r²SCAN predicts that Ag7Ga3 [C2/m] has a colour CIELAB (L*) of 92, a colour CIELAB (a*) of -1, a colour CIELAB (b*) of 5 and a colour CIELAB (C*) of 5.
r²SCAN gives AlCoSi [F-43m] a colour CIELAB (L*) of 80, a colour CIELAB (a*) of 2, a colour CIELAB (b*) of 14 and a colour CIELAB (C*) of 14.
r²SCAN gives Pt3Rh3W2 [Pm] a colour CIELAB (L*) of 82, a colour CIELAB (a*) of 0.00, a colour CIELAB (b*) of -3 and a colour CIELAB (C*) of 3.
r²SCAN predicts that CrRh4 [I4/mmm] has a colour CIELAB (L*) of 89, a colour CIELAB (a*) of 0.00, a colour CIELAB (b*) of 4 and a colour CIELAB (C*) of 4.
r²SCAN gives Pt9ZnGa2 [P4/mmm] a colour CIELAB (L*) of 84, a colour CIELAB (a*) of -5, a colour CIELAB (b*) of -1 and a colour CIELAB (C*) of 5.
r²SCAN predicts that CrNi5 [Cmmm] has a colour CIELAB (L*) of 85, a colour CIELAB (a*) of 0.00, a colour CIELAB (b*) of 2 and a colour CIELAB (C*) of 2.
r²SCAN gives Ca5LaMg6 [Immm] a colour CIELAB (L*) of 82, a colour CIELAB (a*) of -3, a colour CIELAB (b*) of 7 and a colour CIELAB (C*) of 8.
r²SCAN gives Al2PdSr [Cmcm] a colour CIELAB (L*) of 73, a colour CIELAB (a*) of 10, a colour CIELAB (b*) of 5 and a colour CIELAB (C*) of 11.
r²SCAN gives Ge3Ti2 [Cmce] a colour CIELAB (L*) of 78, a colour CIELAB (a*) of 1, a colour CIELAB (b*) of 1 and a colour CIELAB (C*) of 2.
r²SCAN predicts that Sc4AsP3 [Cmmm] has a colour CIELAB (L*) of 70, a colour CIELAB (a*) of 0.00, a colour CIELAB (b*) of 2 and a colour CIELAB (C*) of 2.
r²SCAN gives Ca2RhSr [Cmcm] a colour CIELAB (L*) of 78, a colour CIELAB (a*) of 2, a colour CIELAB (b*) of 3 and a colour CIELAB (C*) of 4.
r2SCAN+rVV10 predicts that Ag4Br9Rb3 [R-3m] has a colour CIELAB (L*) of 21, a colour CIELAB (a*) of 0.00, a colour CIELAB (b*) of -11 and a colour CIELAB (C*) of 11.